DFT results

W2MoNi (P4/mmm) was studied in TM, where its near-Fermi-level density of states (DOS, window half-width ≈ 0.2 eV) equals 0.818 states/eV per atom and its mean Fermi velocity ⟨vF⟩ equals 5.149 10⁵ m/s.

Hf₂Cr₃Mn (R3̄m) (+3.6% axial strain along [112̄0] at fixed cross-section) was studied in r2SCAN meta-GGA, where its near-Fermi-level density of states (DOS, window half-width ≈ 0.2 eV) equals 0.595 states/eV per atom, its strain energy Es equals 17.30 meV/atom and its uniaxial stress σ (positive in tension) equals 10.37 GPa.

LuNi₄In (F4̄3m) was studied in GGA-PBEsol, where its near-Fermi-level density of states (DOS, window half-width ≈ 0.2 eV) equals 0.755 states/eV per atom.

VIr₂Rh (P4/mmm) was studied in GGA-PBEsol, where its near-Fermi-level density of states (DOS, window half-width ≈ 0.2 eV) equals 0.538 states/eV per atom, its mean Fermi velocity ⟨vF⟩ equals 4.881 10⁵ m/s, its Hill-averaged shear modulus GH equals 217.7 GPa, its Young's modulus E in the Hill approximation equals 536.3 GPa, its elastic constant C11 equals 556.2 GPa and its elastic constant C12 equals 217.3 GPa.